Calculated properties

Q: What does r2SCAN+rVV10 give for Ba2YInTe5 (Cmc21, orthorhombic)?
A: The magnetic moment is 0.00 μB per atom.

Task: estimate the a learned potential, harmonic, on a structure that the potential relaxed and DFT didn't result for Nb3Te2 (I4/mmm, tetragonal).
Answer: lowest Γ-point optical phonon frequency from a machine-learned potential (negative if imaginary) 48 1/cm, MLIP highest zone-center phonon frequency without the non-analytical correction 267 1/cm, MLIP-predicted frequency of the softest cell-doubling mode (negative for an unstable mode) 18 1/cm, most negative phonon frequency (MLIP, 0 if no imaginary modes) 0 1/cm, highest phonon wavenumber calculated with a machine-learning force field 267 1/cm and average phonon frequency from a machine-learning interatomic potential 150 1/cm

Task: estimate the DD-r2SCANH with spin-orbit coupling result for ilmenite NaSbO3 (R-3, rhombohedral).
Answer: calculated energy band gap 6.49 eV
Measurements on it find a band gap of 3.6 eV (ilmenite).

Task: estimate the r2SCAN+rVV10 result for BaRhPb (C2/m, monoclinic).
Answer: rigidity modulus 21 GPa and Young's modulus 53 GPa